DFT results

Calculations on the band of the umbrella of GeH3 bonded to Si (2 modes per cell) at the reacting site after the step Ge2H6(g) → GeH3* + GeH3* (at two neighbouring top atoms (bare Si and bare Si)) on otherwise H-passivated (111) surface of Si (1.2 nm² surface cell) with r2SCAN+rVV10 (remark: the product may have lower forms) yield a harmonic frequency ω of the band's lowest-frequency mode of 761 cm-1 and a harmonic frequency ω of the band's highest-frequency mode of 782 cm-1.
Calculations on Y at the Σ11 (332)[1-10] STGB in bcc Mo (1 solute atom per 0.93 nm²) with DFT (PBEsol) (remark: only its sign in r2SCAN was checked against measurements) yield a change in ideal work of separation per segregant atom, Rice-Wang thermodynamic model, segregant at its most favourable site on either fracture surface (negative if embrittling) of -1.98 eV.
Calculations on Sn on Ga's site next to a vacancy of O in β-Ga2O3 [C2/m] (on the Ga site with 6 O neighbours at a mean 2.00 Å and the O site with 4 Ga neighbours at a mean 2.01 Å, net spin 1 μB at charge +2 and 0 μB at charge +1, in a metastable form at charge +2 and +1) with r2SCAN meta-GGA (remark: one charge is never the lowest (negative U); the pair isn't bound at some charges; such values missed their lab check) yield a ΔE_rel at q = +2, initial geometry q = +1 of 1.19 eV, a HR factor, q = +2, starting at the q = +1 geometry of 47, a ħΩ (charge +2, +2/+1 configuration coordinate) of 21 meV, a ΔE_rel at q = +1, initial geometry q = +2 of 1.02 eV, a HR factor, q = +1, starting at the q = +2 geometry of 39 and a ħΩ (charge +1, +2/+1 configuration coordinate) of 21 meV.
With rev-vdW-DF2, we obtain for the reaction Al(CH3CH(CH2)CH3)2F* → Al(CH3CH(CH2)CH3)2* + F* on Al-terminated D023-ZrAl3(110) (remark: this method puts whole depositions too far uphill) a ΔE of reaction with adsorbates at infinite separation of 0.15 eV.
With harmonic transition-state theory on RPBE//rev-vdW-DF2, we obtain for the reaction CH3CCH* → CH2CCH* + H* on Si/Ti-terminated C54-TiSi2(131) (axes a < b < c) a base-10 logarithm of the forward reaction rate constant in s⁻¹ at 200 °C of 2.8, a base-10 logarithm of the forward reaction rate constant in s⁻¹ at 300 °C of 4.5, a base-10 logarithm of the forward reaction rate constant in s⁻¹ at 400 °C of 5.7, a log10 of the reverse reaction rate per site in s⁻¹ at unit coverages and 300 °C of 7.7 and a log10 of the reactive sticking probability at 300 °C of 0.0.
With rev-vdW-DF2, we obtain for the reaction Ti(HCl)CpNCl* → TiCpNCl* + HCl* on N/Ti-terminated TiN(100) (remark: this method missed its lab check; no saddle was found on the path; a reactant or product has no intact minimum) an activation energy along the proposed path, from the adsorbed reactant of 0.21 eV.
Calculations on the O(As)–V(As) complex in cubic GaAs (spin magnetic moments of 1 and 0 μB in charge states -1 and -2, respectively, metastable in charge state -1) with HISS (remark: one charge is never the lowest (negative U); the same atoms are lower as another defect; one vibration describes it poorly; such values missed their lab check) yield a HR factor, q = -1, starting at the q = -2 geometry of 53, a ħΩ (charge -1, -1/-2 configuration coordinate) of 10 meV, a HR factor, q = -2, starting at the q = -1 geometry of 45, a ħΩ (charge -2, -1/-2 configuration coordinate) of 14 meV and a spectral width of the emission at T = 0 K (h⁺ capture, initial q = -2) of 0.13 eV.
Calculations on rock salt ZnO with Ti on 4.17% of the cation sites and compensating vacancies on 4.17% of the cation sites (stress-free, one quasi-random Zn44Ti2O48 cell) with DFT (PBEsol) (remark: not checked against measurements) yield an a-axis length of 4.257 angstrom.
With optB88-vdW//rev-vdW-DF2, we obtain for the reaction Ir(hfac)(CO)2* → Ir(hfac)(CO)* + CO* on Ir(211) precovered with 7.7 NH per nm² (1.82 nm² cell, hfac: hexafluoroacetylacetonate) (remark: the same calculation in rev-vdW-DF2 missed its lab check on clean surfaces' barriers) an ETS relative to the gas-phase reactant of -1.72 eV.
Calculations on Pd migration along the Ti-terminated Ir(111)/TiN(111) coincidence interface (16:13 surface unit cells, twist angle 13.9°, in-plane strain in TiN of 0.8% and 0.8%) with r2SCAN meta-GGA (remark: this method missed its lab check; an idealized interface; metastable, as the host can rebuild around the defect) yield an energy of the Pd–vacancy pair on the Ir lattice sites above the Pd ground-state configuration there of 1.21 eV.
With r2SCAN+rVV10, we obtain for the reaction Ni* + 2 HCOOH(g) → Ni(HCOO)2(g) + H2(g) at the added Ni atom (originally bonded to 3 Ni) on Ni(111) surface with an adatom (1.30 nm² supercell) (remark: not checked against measurements; another spin state is close in energy) an overall energy of reaction per atom etched of 0.12 eV.
With ωB97M-V//ωB97X-D3(BJ), we obtain for the gas-phase protolysis GeCl4 + H2O2 → GeCl3OOH + HCl (remark: this method missed its lab check on activation energies) a ΔH‡(298 K) relative to separated reactants on the singlet surface of 92.5 kJ mol⁻¹.